{"formula": "K(H2SO4)(HSO4)", "sg": "#14", "xc": "r²SCAN", "mh* (∥ b) [m₀]": 11, "valence-band hole effective mass at an angle of 4° to the reciprocal axis a* [m₀]": 30}
{"formula": "BaMgCuAs2", "sg": "#119", "xc": "r²SCAN", "formation energy [eV per atom]": -0.81}
{"formula": "La6Bi2As3Te", "sg": "C2/m", "xc": "r2SCAN+rVV10", "DOS at EF with SOC [per eV per atom]": 0.24}
{"formula": "La3Pd4Ag2", "sg": "#12", "xc": "r²SCAN", "5d orbital population per La atom (occupied states)": 2.0, "occupied La 5d band centre relative to EF [eV]": -2.38, "4f orbital population per La atom (occupied states)": 0.2, "occupied La 4f band centre relative to EF [eV]": -2.27, "4d orbital population per Pd atom (occupied states)": 9.3, "occupied Pd 4d band centre relative to EF [eV]": -2.98}
{"formula": "Mg6PdCd2", "sg": "P-62m", "xc": "r²SCAN", "V/N [Å3/atom]": 20.3}
{"formula": "YRuH5", "sg": "#71", "xc": "r²SCAN", "4d orbital population per Y atom (occupied states)": 1.7, "Y 4d-band center vs. VBM (occupied states) [eV]": -3.42, "4d orbital population per Ru atom (occupied states)": 7.5, "Ru 4d-band center vs. VBM (occupied states) [eV]": -1.99, "1s orbital population per H atom (occupied states)": 1.1, "H 1s-band center vs. VBM (occupied states) [eV]": -4.27}
{"formula": "CsTl2ZnCl5", "sg": "#140", "xc": "r2SCAN + SOC", "r2SCAN gap with SOC [eV]": 3.57}
{"formula": "MgCr3(SO4)6", "sg": "#1", "xc": "r2SCAN+U", "me* (DOS) [m₀]": 8.0, "Nc at 300 K [cm^-3]": 5.7e+20, "splitting between the lowest CB and the next like-spin CB [eV]": 2.48, "energy separation to the opposite-spin conduction band minimum [eV]": 2.81, "hole mass [m₀]": 7.0, "effective hole mass for density of states calculations [m₀]": 3.7}